Computed values

L10 AuCu, +2% uniaxial strain along [100]
functional: HSE
softest optical mode frequency at q = 0 (negative if unstable): 130.4 cm⁻¹